DFT results

Crystal  Symmetry  System  experiment  Functional  Remark  Result
theta-Al2O3  -  (100) surface, 22.7 Å film  Al2O3 (phase not stated): electron affinity = 1.92 eV  LDA  -  electron affinity (EA) 2.6 eV
Hf4Se4Te3S  P3m1  -  -  LDA  -  density of states within about 0.4 eV of the Fermi energy 0.203 states/eV per atom
BaSrCl4  P4/mmm  (101) surface, 4.1 Å film  -  PBE  -  VBM depth below vacuum 7.0 eV
Cd5S2SeTe2  R3m  (11-20) surface, 6.5 Å film  -  SevenNet-l3i5 (machine-learned potential)  -  surface energy 0.2 J/m2
ordered Al0.375In0.125Ga0.5As  P3m1  -  -  PET-MAD-S 1.6 (machine-learned potential)  -  bulk elastic modulus 65 GPa
Hf2ZrSe6  C2/m  -  -  PBE+D3(BJ)  -  mean atomic volume 24 Å3/atom
ordered Mg0.2Hg0.8S  I-4m2  (100) surface, 6.2 Å film  -  PBE+D3  -  VBM depth below vacuum 5.2 eV
In3PSb2  Imm2  (010) surface, 6.7 Å film  -  PBEsol  -  VBM depth below vacuum 4.8 eV
ordered PbS0.25Se0.75  P4/mmm  -  -  PBEsol  -  unit-cell edge length a 4.279 Å; unit-cell edge length c 12.14 Å; crystal density 8.202 g cm⁻³; ⟨dNN⟩ 3.004 Å; minimum distance between any two atoms 2.973 Å
TiSnS2Se2  P2/m  freestanding sheet, 2 layers  -  MS2  -  computed band gap Eg 0.0 eV
CoIr  C2/m  -  -  PBE  -  mean atomic volume 13 Å3/atom
Cu2NiSn  Cmcm  (001) surface, 6.5 Å film  -  PBE  -  work function 4.5 eV
ordered In0.3Ga0.5Al0.2Sb  Pm  -  -  r²SCAN  doubtful: the gap is so narrow that the bands may be inverted  effective mass of electrons 0.03 mₑ
ordered Sc0.5Al0.25In0.25N  Cm  -  -  LDA  -  effective mass of electrons 0.53 mₑ
WMoTe4  Pmn21  sheet, 1 layer  -  PBE+D3(BJ)  -  work function 4.4 eV
SiGe5P6  -  freestanding sheet  -  PBE  -  alloy formation energy referenced to the corresponding GeP and SiP sheets 2.030 meV/atom
Cs2PbCdCl6  P4/mmm  -  -  PBE  -  mean atomic volume 34 Å3/atom
hcp Ni  P63/mmc  (10-10) surface, 8.6 Å film  -  PBE  -  density of states within about 0.2 eV of the Fermi energy 1.890 states/eV per atom; electron spin polarization in an energy window around EF -82.12 %; largest atomic spin magnetic moment 0.721 Bohr magnetons
Ca2Sn2SiGeO10  C2  -  -  LDA  -  formation energy per atom -2.6 eV/atom
Al2PAs  P-4m2  neutral P vacancy, 64-atom cell  -  HSE06  doubtful: the k-mesh, or the interpolation on it, may be too coarse  computed largest spacing between adjacent energy levels near the Fermi level 1.636 eV; computed E_LUMO − E_HOMO 0.000 eV; largest atomic spin magnetic moment 0.005 Bohr magnetons
ordered Sn0.5Ge0.5BrI  P2/m  freestanding sheet, 3 layers  -  r2SCAN+rVV10  -  energy of cleavage 0.2 J/m2
ThGa2  I41/amd  Ga-site In, under +1.6% of biaxial strain in the (001) plane, 1 in 20  -  PET-OMat-S (machine-learned potential)  -  substitution energy 0.8 eV
HfZrO4  Pmmn  (010) surface, 7.2 Å film  -  LDA  -  electron affinity (EA) 2.8 eV
ordered W0.375Mo0.625  Pmmm  -  -  PET-OMAD-S (machine-learned potential)  -  bulk elastic modulus 273 GPa
CdBiS2Br  C2/m  (110) surface, 7.8 Å film  -  r²SCAN  -  VBM depth below vacuum 6.5 eV
ordered In0.5Ga0.5AlSe3  R3  neutral interstitial H atom, 30-atom cell, from the pure elements  -  r²SCAN  -  ΔEf 1.4 eV
ordered Cs0.5Rb0.5Cl  P4/mmm  Cl-site Se (next to 4 Cs and 2 Rb), 1 in 16  -  PBEsol+D3  -  computed largest spacing between adjacent energy levels near the Fermi level 3.461 eV; computed E_LUMO − E_HOMO 0.000 eV
β-brass (CuZn)  Pm-3m  -  -  PBEsol+D3(BJ)  -  density of states within about 0.2 eV of the Fermi energy 0.247 states/eV per atom; mean Fermi velocity ⟨vF⟩ 13.72 10⁵ m/s
PdPt5Ge3  Amm2  (010) surface, 5.9 Å film  -  LDA  -  work function 5.4 eV
TaNb2C3  P-3m1  -  -  PW91  -  density of states within about 0.4 eV of the Fermi energy 0.348 states/eV per atom
1T-TaS2  -  freestanding sheet, 1 layer  -  r2SCAN+D3(BJ)  -  ⟨dNN⟩ 2.468 Å; thickness t measured between outermost atomic centres 3.035 Å; unit-cell edge length a 3.372 Å
InGaSe2  -  sheet  -  PBEsol  -  electron affinity (EA) 4.0 eV